Simulation summary

compound; system; functional; remark; result
bare TiN(100); one impact of a neutral 25 eV Ar atom, incident along the normal, aimed at a point 0.1 Å from the highest atom, which is N, on a line that passes 0.10 Å from N at the top and 0.10 Å from Ti 2.2 Å below the top, slab at 0 K, depths below the host's highest atom, negative above it; r2SCAN molecular dynamics; one trajectory, not a mean; "distance from the impinging particle to its closest neighbor after 1.2 fs of simulation time 3.57 Å; distance from the impinging particle to its closest neighbor after 7.1 fs of simulation time 2.92 Å; distance from the impinging particle to its closest neighbor after 13.1 fs of simulation time 2.29 Å; distance from the impinging particle to its closest neighbor after 19.4 fs of simulation time 1.77 Å; distance from the impinging particle to its closest neighbor after 23.9 fs of simulation time 1.66 Å; distance from the impinging particle to its closest neighbor after 28.5 fs of simulation time 1.79 Å"
β-phase Si3N4(0001) functionalized with 6.0 NH2 nm⁻² and 6.0 NH nm⁻²; one impact of a neutral 25 eV Ar atom, incident normal to the surface, aimed at a point 0.1 Å from the highest Si atom, on a line 0.52 Å from H 0.9 Å above the top and 0.98 Å from N at the top, slab at 0 K, depths below the host's highest atom, with negative values above it; r2SCAN molecular dynamics; one trajectory, not a mean; "distance from the impinging particle to its closest neighbor after 44.5 fs of simulation time 1.89 Å; distance from the impinging particle to its closest neighbor after 46.9 fs of simulation time 1.89 Å; distance from the impinging particle to its closest neighbor after 87.7 fs of simulation time 2.49 Å; distance from the impinging particle to its closest neighbor after 118.4 fs of simulation time 2.76 Å; distance from the impinging particle to its closest neighbor after 133.1 fs of simulation time 2.72 Å; distance from the impinging particle to its closest neighbor after 163.2 fs of simulation time 3.26 Å"
bare monoclinic HfO2(-111); one impact of a neutral 25 eV O atom, incident along the normal, on a line that passes 0.80 Å from O 1.2 Å below the top and 1.59 Å from Hf 1.2 Å below the top, slab at 0 K, depths below the host's highest atom, negative above it; r2SCAN molecular dynamics; one trajectory, not a mean; "distance from the impinging particle to its closest neighbor after 0.5 fs of simulation time 3.44 Å; distance from the impinging particle to its closest neighbor after 4.1 fs of simulation time 3.00 Å; distance from the impinging particle to its closest neighbor after 7.7 fs of simulation time 2.59 Å; distance from the impinging particle to its closest neighbor after 11.3 fs of simulation time 2.01 Å; distance from the impinging particle to its closest neighbor after 15 fs of simulation time 1.47 Å; distance from the impinging particle to its closest neighbor after 18.7 fs of simulation time 1.07 Å"
bare Si(100), with buckled dimers (p(2×2)); one impact of a neutral 75 eV Ar atom, incident along the normal, on a line that passes 1.79 Å from Si at the top and 0.84 Å from Si 1.4 Å below the top, slab at 0 K, depths below the host's highest atom, negative above it; r2SCAN molecular dynamics; one trajectory, not a mean; "distance from the impinging particle to its closest neighbor after 0.7 fs of simulation time 3.77 Å; distance from the impinging particle to its closest neighbor after 4.1 fs of simulation time 3.21 Å; distance from the impinging particle to its closest neighbor after 7.5 fs of simulation time 2.70 Å; distance from the impinging particle to its closest neighbor after 11 fs of simulation time 2.27 Å; distance from the impinging particle to its closest neighbor after 14.4 fs of simulation time 1.98 Å; distance from the impinging particle to its closest neighbor after 18 fs of simulation time 1.77 Å"
clean Ru(0001) surface; one impact of a neutral 75 eV Ar atom, perpendicular incidence, nominal impact point 0.1 Å from the midpoint of the top layer's widest interatomic gap, incidence axis 1.46 and 1.58 Å from Ru atoms in that layer, Ts = 0 K, depth zero at the host's topmost atom and increasing into the bulk; r2SCAN molecular dynamics; one trajectory, not a mean; distance from the impinging particle to its closest neighbor after 112.4 fs of simulation time 4.16 Å